{"formula": "barium hafnium sulfide (BaHfS₃)", "sg": "I4/mcm", "xc": "PBEsol", "theoretical density [g/cm3]": 5.723, "average nearest-neighbour interatomic distance [Å]": 2.631, "unit-cell parameter a [Å]": 6.884, "c [Å]": 10.09, "d_min(Hf–any atom) [Å]": 2.493}